DFT results

Crystal; Case; Functional; Remark; ¹⁷O QCC (C_Q) [MHz]
In-Ga-Zn oxide (amorphous, 2:3:1 metal atomic ratio); "O atom (bonded to 1 In, 1 Ga and 1 Zn; 3.51 Å from the defect) at an O vacancy (charge +2; the missing O was bonded to 2 In, 1 Ga and 1 Zn; nearest metals Ga at 1.7 Å, Zn at 2.1 Å, In at 2.4 Å, In at 2.5 Å and In at 3.5 Å)"; HSE06 on r²SCAN geometries; "such values missed their lab check; a learned potential made the glass; includes a lasting rearrangement of the glass"; 4.99